First-principles data

1. V3O2Te4 in C2/m: r²SCAN+rVV10 average volume per atom 23.6 A^3/atom
2. tetragonal LaMg4Cu2 in #136, (701)-oriented surface: r²SCAN vacuum work function 3.30 eV
3. RhAl15Bi8As8 in C2: r²SCAN+rVV10 average volume per atom 26.6 A^3/atom
4. orthorhombic ErTa2N4 in #63: r²SCAN compression modulus 275 GPa
5. triclinic CoHg8As7P8 in #1: r²SCAN ΔHf 0.08 eV per atom
6. tetragonal GaAlP2 in #115: r²SCAN+rVV10 ΔHf -0.62 eV per atom
7. RbSbSe2 in P-1: an optimally tuned hybrid with spin-orbit coupling computed bandgap energy 2.58 eV
8. Ta2Nb5Co6 in R-3m, dilute Zn solute: r²SCAN dissolution energy of zinc -0.21 eV, dissolution energy of zinc at saturation 0.15 eV, volume change per Zn solute atom 4.2 Å³
9. hexagonal Ca2PdGe3 in #191, (0001)-oriented surface, slab: large: RPBE RPBE adsorption energy of H -0.58 eV, RPBE adsorption energy of N -0.15 eV, hydrogen adsorption energy minus nitrogen adsorption energy calculated with the RPBE functional -0.427 eV
10. cubic TiIrSn in #216, (111)-oriented surface: r²SCAN surface energy σ 1.50 J m⁻²
11. orthorhombic Mn3Co4Ga in #44: r²SCAN density 7.99 g cm⁻³, formation energy ΔEcp relative to the most competing phases 87 meV per atom, cohesive energy (E_coh) 4.05 eV per atom, DOS(EF) 0.49 per eV per atom
12. orthorhombic Mn3FeGe2 in #72: r²SCAN total magnetic moment per atom 0.00 Bohr magnetons per atom
13. Ag2ZnGeTe4 in I-4, Cr on Ge's site: the study of a defect in HSE06 (with r²SCAN+rVV10's lattice and size correction) defect acceptor ionization energy EA − EV calculated with HSE06 0.38 eV, deepest defect level from the nearest band edge (HSE06) 0.38 eV
14. monoclinic Ti6Ni2N in #12: r²SCAN (remark: +3.30 eV and +2.25 eV on other faces) r2SCAN adsorption energy of H relative to that of N 1.849 eV
15. trigonal Nb5Sn in #164, (10-10)-oriented surface: r²SCAN surface energy σ 2.19 J m⁻²
16. monoclinic Cu3PSe3S in #8, (110)-oriented surface: r²SCAN+rVV10 CBM depth below vacuum (semi-local functional) 4.22 eV, VBM depth below vacuum (semi-local functional) 4.65 eV
17. tetragonal Hg2SiS4 in #82, (001)-oriented surface: r²SCAN+rVV10 (remark: may be polar) surface energy σ 0.87 J m⁻²
18. BiSb3S6 in Pmc21: HSE computed bandgap energy 1.77 eV
19. cubic La4Ge3 in #220, spin-unpolarized: r²SCAN computed bandgap energy 0.00 eV
20. orthorhombic CdGeAsP in #24: r²SCAN+rVV10 electron effective mass 0.07 m0
21. hexagonal Ti2MnFe3 in #194: r²SCAN mean energy for a set of vacant lattice sites 2.14 eV
22. orthorhombic lanthanum(III) iodide in #63, (011)-oriented surface: r²SCAN+rVV10 surface energy σ 0.22 J m⁻²
23. HfZrS6 in Pm: the study of doping limits (r²SCAN+rVV10, against HSE06's band edges) n-type dopability limit below the conduction-band minimum (CBM) -0.61 eV, p-type doping limit above the VBM -0.37 eV
24. Ca3BiMn4O12 in Pm: r²SCAN total magnetic moment per atom 0.65 Bohr magnetons per atom
25. monoclinic Cu16InAl15Se16S16 in #5, (021)-oriented surface: r²SCAN surface energy σ 0.58 J m⁻²
26. sulvanite copper niobium sulfide: HSE06+D3 ΔHf -0.62 eV per atom
27. orthorhombic Sc6CoCu5 in #71: r²SCAN+rVV10 shear modulus 45 GPa, Young's modulus E 117 GPa
28. cubic cadmium polonide in #216: HSE computed bandgap energy 0.14 eV
29. tetragonal CuHg2AlSe4 in #82, neutral missing Cu atom: r²SCAN change in net spin moment caused by a single vacancy 0.00 μ_B
30. rock salt strontium monosulfide in #225: HSE computed minimum direct band gap 3.99 eV, computed band gap with SOC 3.43 eV, density 3.61 g cm⁻³, formation energy ΔEcp relative to the most competing phases -360 meV per atom [experiment: smallest direct gap = 4.83 eV (NaCl structure, 2 K, at X), band gap = 4.3 eV (rock salt, indirect), density = 3.7 g/cm³ (NaCl type)]
31. tetragonal PuNi2Si2 in #139: r²SCAN highest magnetic moment on any atom 4.80 μ_B, saturation magnetisation μ_0M_s 0.00 T, magnitude of the spin polarization at the Fermi level 0.00 %, energetic preference for ferromagnetism over the lowest-lying alternative ordering -49 meV per magnetic atom
32. monoclinic CrBr2Cl in #12: r²SCAN+rVV10 density 4.04 g cm⁻³, formation energy ΔEcp relative to the most competing phases 5 meV per atom, cohesive energy (E_coh) 3.25 eV per atom